Simulation summary

With PBEsol, we obtain for Ni6 Pd1 Pt1 [P4/mmm, No. 123] a density of states within about 0.2 eV of the Fermi energy of 1.577 states/eV per atom, a spin polarisation in the vicinity of the Fermi level of -68.58 % and a largest atomic spin magnetic moment of 0.771 Bohr magnetons.
With vdW-DF-C09, we obtain for β-silicon nitride [P63/m, No. 176] (started as P63) an E − E(P31c) of -1.63 meV atom⁻¹.
Calculations on Nb1 Se2 Te2 W1 [P3m1, No. 156] with rev-vdW-DF2 yield a density of states within about 0.2 eV of the Fermi energy of 0.574 states/eV per atom.
Calculations on As1 Cd2 Cl1 [P3m1, No. 156] (at 3 GPa) with PBEsol yield a volume per atom of 25 Å3/atom.
With PBE, we obtain for Mn2 P12 V1 [C2/c, No. 15] a lattice parameter a of 15.92 angstrom, a cell parameter along the b axis of 5.739 angstrom, a c lattice constant of 10.55 angstrom and a β angle of the conventional unit cell of 115.4 °.
Calculations on HfTaC2 [P2/m] (P2/m order) with PBE yield a volume per atom of 12 Å3/atom.
Calculations on a two-dimensional (2D) nanosheet of Mo1 S2 Se2 W1 (+2.25% biaxial strain in its plane) with optB86b-vdW yield an IP of 5.6 eV.
Calculations on Hg4Zn4S3Te5 [P3m1] (+2.4% uniaxial strain along [1-100]) with PBEsol yield a lattice parameter a of 4.324 angstrom, a c lattice constant of 28.12 angstrom, a mass density of 6.676 g/cm³, a mean NN distance of 2.556 angstrom, a minimum first-shell distance around Hg of 2.518 angstrom and a longest Hg bond length in the first coordination shell of 2.805 angstrom.
With r2SCAN, we obtain for Fe1 Mn1 Ni3 Pd3 [Pmmm, No. 47] a formation energy from the elements of -0.2 eV per atom.
With SCAN, we obtain for C5 Ge2 Si4 Ta3 [Cm, No. 8] a density of states within about 0.4 eV of the Fermi energy of 0.281 states/eV per atom.
With PBE, we obtain for cubic BZO (+1% uniaxial strain along [111]) (remark: doubtful) an ε(0) of 70. In the lab, unstrained BaZrO3 (cubic perovskite, Pm-3m) shows a static permittivity of 43.
With PBE, we obtain for a two-dimensional (2D) nanosheet of Ag1 Ga1 S1 Se1 a density of states within about 0.2 eV of the Fermi energy of 0.742 states/eV per atom and an average in-plane Young's modulus Y2D of 22.90 N/m.
With PBEsol, we obtain for Mg1 Pb3 S5 Sn1 [I4mm, No. 107] (on the lattice of Pb3CdSnS5) a me* of 0.22 m_0.
With PET-OMat-S (machine-learned potential), we obtain for Hg1 Se1 Te2 Zn2 [P3m1, No. 156] a C44 of 3.97 GPa, a Poisson's ratio (Voigt–Reuss–Hill average) of 0.386, a vL (polycrystal) of 2.957 km/s, a polycrystalline transverse sound velocity of 1.272 km/s and an elastic Debye temperature θD of 137.9 K.
With PBE, we obtain for MnZnTiO4 [Imma] (+1.5% uniaxial strain along [001], other dimensions held) a magnetic moment per atom of 0.7 μ_B/atom.
With r2SCAN, we obtain for Au7 Fe1 [Im-3m, No. 229] a density of states within about 0.2 eV of the Fermi energy of 0.748 states/eV per atom, a spin polarisation in the vicinity of the Fermi level of -54.80 % and a largest atomic spin magnetic moment of 3.238 Bohr magnetons.